First-principles data

Within transition-state theory on HSE06-D3(BJ)//r²SCAN+rVV10 with a CCSD(T) cluster correction, the etch step (*O)Si(OH)3 + H2O(g) → *OH + Si(OH)4(g) (H2O breaking the last Si-O back bond, with a neighbouring group of the surface as the proton's relay; once the site has reacted with 2 H2O) on amorphous SiO2 with 4.1 OH per nm² (at the Si that starts bonded to O at 1.62, O at 1.63, O at 1.63 and O at 1.63 Å, whose 1.63 Å bond breaks, 1.45 nm² cell) (remark: r2SCAN+rVV10 missed its lab check on barriers; one patch of a glass that a learned potential made; one site of one small amorphous model; the surface is metastable, as it has a lower form) is found to have a log10 of the rate of crossing the barrier in s⁻¹ (from the gas at 1 Torr, per free site, 25 °C) of -19.4, a log10 of the rate of crossing the barrier in s⁻¹ (from the gas at 1 Torr, per free site, 250 °C) of -10.9, a log10 of the rate of crossing the barrier in s⁻¹ (from the gas at 1 Torr, per free site, 600 °C) of -6.4, a log10 of the rate constant of crossing the barrier in s⁻¹ (from the adsorbed state, 25 °C) of -19.1, a log10 of the rate constant of crossing the barrier in s⁻¹ (from the adsorbed state, 250 °C) of -6.2 and a log10 of the rate constant of crossing the barrier in s⁻¹ (from the adsorbed state, 600 °C) of 0.5. Within transition-state theory on ωB97M-V//r²SCAN+rVV10, the reaction Si3H8(g) + H* → Si2H5* + SiH4(g) (exchange with a surface group; the molecule's Si atom gives one of its own H atoms to the leaving group, and takes the surface's) at a surface Si atom on H-passivated Si(110) (lateral cell area of 1.25 nm²) (remark: not checked against measurements) is found to have a log10 of the rate of crossing the barrier in s⁻¹ (from the gas at 1 Torr, per free site, 400 °C) of -8.8, a log10 of the rate of crossing the barrier in s⁻¹ (from the gas at 1 Torr, per free site, 600 °C) of -6.4, a log10 of the rate of crossing the barrier in s⁻¹ (from the gas at 1 Torr, per free site, 800 °C) of -4.9, a log10 of the rate of crossing the barrier in s⁻¹ (from the gas at 1 Torr, per free site, 1000 °C) of -3.8, a log10 of the rate constant of crossing the barrier in s⁻¹ (from the adsorbed state, 400 °C) of -0.4 and a log10 of the rate constant of crossing the barrier in s⁻¹ (from the adsorbed state, 600 °C) of 2.5.